According to HSE06+BSE, Tl2ZnF4 (I4/mmm) has a binding energy of the lowest direct exciton of 0.575 eV, an onset of strong absorption (10 per μm) of 4.262 eV, a reflectance at 589 nm of 11.88 % and a refractive index at 589 nm of 2.052.